Calculated properties

Task: estimate the r2SCAN result for GaZnCa in C2/m.
Answer: density of states at the Fermi level 0.38 per eV per atom

Q: What does r2SCAN give for SnZnTi4N2 in P-6m2?
A: The density of states at the Fermi level is 0.54 per eV per atom.

Q: What does r2SCAN give for Sr2CuGeSi2 in Fmmm?
A: The density of states at the Fermi level is 0.12 per eV per atom.

Task: estimate the r2SCAN result for Pt2MoGe2Si in Pmc21.
Answer: density of states at the Fermi level 0.21 per eV per atom

Q: What does r2SCAN give for Al2Ti4ON in P-3m1?
A: The density of states at the Fermi level is 0.61 per eV per atom.

Task: estimate the r2SCAN result for BiSnNb in Fddd.
Answer: density of states at the Fermi level 0.39 per eV per atom

Task: estimate the r2SCAN result for ZnNi7As2 in I4/mmm.
Answer: density of states at the Fermi level 0.49 per eV per atom

Task: estimate the r2SCAN result for Sn2LaBa in Cmcm.
Answer: density of states at the Fermi level 0.48 per eV per atom

Task: estimate the r2SCAN result for PdZr2As2 in P63/mmc.
Answer: density of states at the Fermi level 0.15 per eV per atom

Q: What does r2SCAN give for ZnAu5Sc6 in Cmmm?
A: The density of states at the Fermi level is 0.58 per eV per atom.

Task: estimate the r2SCAN result for Ga2Pd2CaBa in P-3m1.
Answer: density of states at the Fermi level 0.49 per eV per atom

Q: What does r2SCAN give for RaGa2 in P6/mmm?
A: The density of states at the Fermi level is 0.61 per eV per atom.

Task: estimate the r2SCAN result for In3Pt12Rh in P4/mmm.
Answer: density of states at the Fermi level 0.81 per eV per atom

Q: What does r2SCAN give for Bi2O5B in Cmc21?
A: The density of states at the Fermi level is 0.28 per eV per atom.

Task: estimate the r2SCAN result for RhScSb in Pnma.
Answer: density of states at the Fermi level 0.43 per eV per atom

Q: What does r2SCAN give for Mg3Rh3Ge in R-3m?
A: The density of states at the Fermi level is 0.16 per eV per atom.